Simulation summary

We ran r²SCAN on GaAlNSb [Pmc21] and found that its compression modulus is 90 GPa.
We ran PBEsol+DMFT on NiIrCrTa [Pmmm, no. 47] and found that its long-time d-shell moment in the paramagnet (maximum over sites) is 0.944 μB, its maximum short-time (τ = 0) d-shell moment is 2.206 μB and its quasiparticle mass renormalisation is 1.702.